Compound  Symmetry  System  experimental value  Functional  Remark  Result
Ba₂Sc₂O₅  #55  temperature: 300, carriers: electrons, doping: 19  -  r²SCAN  -  P-wave modulus M as provided to AMSET 180 GPa
TlCrO3  Pnma  -  -  r2SCAN+U+rVV10  -  magnetic moment 0.00 μB per atom
La₃AsO₇  #63  -  -  HSE06  -  calculated minimum vertical gap between the valence and conduction bands 4.29 eV; ρ 6.33 g cm⁻³; signed distance to the hull of all other phases (positive above) 144 meV atom⁻¹
MoNiB₂  #62  -  -  isotropic Eliashberg theory in r2SCAN  -  isotropic Eliashberg T_c (r2SCAN, SOC-corrected where applicable) 0.0 K
Ta₂PtBe₂  #127  -  -  r²SCAN  -  volume 13.2 Å³ per atom
Ta₂Ga₄C₅  #166  -  -  r²SCAN  -  formation enthalpy 0.10 eV atom⁻¹
Sr₂Au₃In₄  #189  -  -  r²SCAN  -  median-to-maximum ratio of the plasma frequencies along the three principal axes 0.50; integrated solar absorptance A_sol of an optically flat surface 35 %; luminous transmittance in daylight (10 nm film) 23 %; Q_LSP (−ε′/ε″) at 633 nm 0.22; reflectivity at 633 nm 58 %; polarised reflectance contrast ΔR at 633 nm 2 points
LiBeP  P4/nmm  -  density 1.98 g/cm³ (anti-PbFCl type)  r²SCAN  -  ρ 1.99 g cm⁻³; signed distance to the hull of all other phases (positive above) -127 meV atom⁻¹; E_coh 3.59 eV atom⁻¹
Ba₃Nb₁₆O₂₃  #65  -  -  r2SCAN, Reuss's bound at 300 K  -  B_R (300 K, r2SCAN) 183.9 GPa
CaNi4O6  Cmcm  -  -  r2SCAN+rVV10  -  shear modulus 79 GPa; Young modulus 208 GPa
anti-Th3P4-type Y₄Sb₃  -  -  -  r2SCAN+rVV10  -  maximum atomic magnetic moment μ_max 0.30 μB; magnetization 0.16 T; magnitude of the spin polarisation of the Fermi-level density of states 27 %; energy advantage of parallel spin alignment over the best alternative arrangement 12 meV per magnetic atom
MgZnS₂  #115  -  -  HSEsol, of the electrons alone, at long wavelengths  -  refractive index anisotropy (Δn) 0.025; index of refraction (n) 2.117
Cu₂InAlS₄  #82  -  -  r²SCAN  -  optical dielectric constant calculated with r2SCAN 6.92
Nb₄SnC₂  #63  -  -  r²SCAN  -  formation enthalpy -0.42 eV atom⁻¹
Bi2In4Se9  P-3c1  -  -  AMSET without the carriers' screening of phonons (r2SCAN's bands fitted to HSE06's, with spin-orbit coupling)  -  electron mobility at room temperature (AMSET) 179 cm² V⁻¹ s⁻¹; (S²σ)_max (n-type, T = 300 K, AMSET) 3.0 μW/(cm K²); n-type Seebeck coefficient S (10¹⁹ cm⁻³, 300 K, AMSET) -118 uV/K; ZT at optimal n-type doping (T = 300 K, assumed κ_L) 0.08; μ_e (AMSET, 300 K, second-best axis) 209 cm² V⁻¹ s⁻¹; Fröhlich scattering rate for electrons in the pristine material at room temperature 46.4 per ps
Rh3Se8  R-3  -  -  r2SCAN, for the best-conducting or the mean polarisation  above a zero of ε1 at 0.67 eV that is too damped to count  lowest plasmon resonance energy (max-conductivity or avg. polarization) 21.64 eV